compound & symmetry & functional & R at λ = 450 nm [%] & R at λ = 550 nm [%] & R at λ = 633 nm [%] & R at λ = 650 nm [%] \\
\hline
PtCs₃P₂ & No. 15 & r2SCAN+rVV10 & 23 & 30 & 28 & 27 \\
Cu₂IrHf₃ & No. 164 & r²SCAN & 41 & 54 & 62 & 63 \\
Co₂KAs₂ & No. 139 & r²SCAN & 39 & 36 & 53 & 53 \\
InCu₅ & No. 12 & r²SCAN & 49 & 58 & 89 & 91 \\
GaMgSm & No. 189 & r²SCAN & 54 & 62 & 60 & 60 \\
InPt₄MgSc₂ & No. 123 & r²SCAN & 34 & 52 & 73 & 75 \\
Cu₂Mg₃Ca₄ & No. 12 & r²SCAN & 61 & 69 & 74 & 75 \\
Au₄PdCa & No. 216 & r²SCAN & 57 & 54 & 66 & 67 \\
PtCaP₂ & No. 10 & r²SCAN & 41 & 41 & 41 & 41 \\
FrPbSb & C2/m & r2SCAN+rVV10 & 39 & 37 & 35 & 35 \\
Hf2TiNi3 & Pmmn & r²SCAN & 48 & 51 & 52 & 52 \\
Ir₂PaCa₂ & No. 15 & r²SCAN & 46 & 48 & 48 & 48 \\
AuNd₂P₂O & No. 12 & r²SCAN & 36 & 38 & 35 & 36 \\
Ga₃Ni₂La₃ & No. 189 & r²SCAN & 58 & 56 & 65 & 66 \\
Bi₃InPd₁₂ & No. 123 & r²SCAN & 65 & 66 & 66 & 66 \\
Sr2Rh4Sn3As & P-4m2 & r²SCAN & 45 & 53 & 57 & 59 \\
AgPd₇ & No. 225 & r²SCAN & 64 & 67 & 70 & 70 \\
Ga₂CuIrLa & No. 129 & r²SCAN & 52 & 53 & 54 & 55 \\
Sn₁₂YLa₃ & No. 123 & r²SCAN & 68 & 72 & 71 & 71 \\
CuAu5Zn6 & Immm & r²SCAN & 61 & 66 & 72 & 75 \\
MoW₆V₅ & No. 71 & r²SCAN & 56 & 56 & 57 & 57 \\
MgSc₂Y & No. 99 & r²SCAN & 50 & 54 & 51 & 50 \\
Nb₂TaGe₆ & No. 21 & r²SCAN & 56 & 58 & 58 & 57 \\
La3Zn2Sn & P-3m1 & r²SCAN & 55 & 56 & 56 & 56 \\